Simulation summary

According to a learned potential, harmonic, on a structure that the potential relaxed and DFT didn't, NO2F (Pbcn) has a frequency of the softest zone-centre optic mode with a machine-learning interatomic potential (negative when imaginary) of -38 cm^-1, an ω_max(Γ) (MLIP, no LO-TO splitting) of 1835 cm^-1, a MLIP-predicted frequency of the softest cell-doubling mode (negative for an unstable mode) of -32 cm^-1, a frequency of the most unstable phonon mode with a machine-learned interatomic potential (negative, or 0 if all modes are stable) of -38 cm^-1 and a highest phonon wavenumber calculated with a machine-learning force field of 1867 cm^-1.
According to a learned potential, harmonic, on a structure that the potential relaxed and DFT didn't, Ca3P2F4 (Pmm2) has a frequency of the softest zone-centre optic mode with a machine-learning interatomic potential (negative when imaginary) of 100 cm^-1, an ω_max(Γ) (MLIP, no LO-TO splitting) of 435 cm^-1, a MLIP-predicted frequency of the softest cell-doubling mode (negative for an unstable mode) of 49 cm^-1, a frequency of the most unstable phonon mode with a machine-learned interatomic potential (negative, or 0 if all modes are stable) of 0 cm^-1, a highest phonon wavenumber calculated with a machine-learning force field of 438 cm^-1 and an average vibrational frequency calculated with a machine-learned force field of 253 cm^-1.